We ran DFT (PBEsol) on AgAl2LiSe4 (I-42m) and found that its lowest zone-center optical phonon frequency (negative if imaginary) is 54.39 cm-1, its relative permittivity εr (electronic contribution, averaged over directions) is 6.074 and its n_avg (long-wavelength limit, mean over directions) is 2.464.